| compound | space group | system | method | electric field gradient V_zz at the Na site [10²¹ V/m²] | EFG asymmetry parameter η at Na | magnitude of eQV_zz/h for ²³Na [MHz] | zero-field quadrupolar resonance frequency of ²³Na [MHz] |
|---|---|---|---|---|---|---|---|
| NaTlCdF6 (sodium thallium cadmium fluoride) | I4mm | element: Na | r²SCAN | 0.06 | 0.00 | 0.16 | 0.08 |